Calculated properties

[PBEsol] ordered Cd0.5Zn0.5Se [Cm, #8]: cell volume per atom = 25.2 A^3/atom